Ba3LaO4 [I4/mmm]; r2SCAN; average volume per atom: 20 Å³ per atom
KNi2Sb2P2 [Immm]; r2SCAN; average volume per atom: 22 Å³ per atom
Ag2HfCl6 [P-31m]; HSE06+D3; average volume per atom: 26 Å³ per atom
PbBiSbO6 [P312]; r2SCAN-L; average volume per atom: 15 Å³ per atom